First-principles data

When LaNi₃Pt₂ (P6/mmm) is calculated with r²SCAN, the states at the Fermi level is 0.65 per eV per atom. We ran r²SCAN on Ca₂GaRhO₆ (P2₁/c) and found that its states at the Fermi level is 0.35 per eV per atom. When Sr₂GeSe₂S₂ (Ama2) is calculated with r2SCAN+rVV10, the electron density of states mass is 0.54 m_e, the effective density of conduction states at 300 K is 1e+19 per cm³, the distance to the next conduction band is 0.61 eV, the hole mass is 1.6 m_e, the hole density of states mass is 3.2 m_e and the effective density of valence states at 300 K is 1.5e+20 per cm³. We ran r2SCAN+rVV10 on SnS (P-1) and found that its electron mass (at 2° from the normal to the ab plane) is 0.091 m_e, its electron mass (at 20° from b) is 0.66 m_e and its electron mass (at 20° from a) is 0.88 m_e. We ran r²SCAN on PtAl6Ge2 (P-62m) and found that its formation energy is -0.24 eV per atom. We ran r2SCAN+rVV10 on NaBiTe₂ (R3̄m) and found that its mean Bader basin volume (Na) is 10.3 Å³, its mean Bader basin volume (Bi) is 26.2 Å³ and its mean Bader basin volume (Te) is 46.3 Å³. When RbNpSeS (R3m) is calculated with r2SCAN+rVV10, the electron density of states mass is 0.96 m_e, the effective density of conduction states at 300 K is 2.3e+19 per cm³, the distance to the next conduction band of its spin is 0.00 eV, the distance to the conduction bottom of the other spin is 0.53 eV, the hole mass is 1.4 m_e and the hole density of states mass is 2.0 m_e. We ran r2SCAN+U on K₂VF₆ (C2/m) and found that its site moments (V) is 0.78 μB.